Simulation summary

PBEsol on HSE06 bands + SOC predicts that GeC (space group R-3m) (-1.2% biaxial strain in the (0001) plane) (remark: doubtful) has an electron drift mobility at 300 K, perpendicular to the strain plane of 704.5 cm²/(V s), a directionally averaged hole mobility at 300 K of 555.4 cm²/(V s), an average hole mobility in the strained plane at 300 K of 780.5 cm²/(V s) and a component of the hole mobility tensor normal to the strained plane at 300 K of 105.2 cm²/(V s).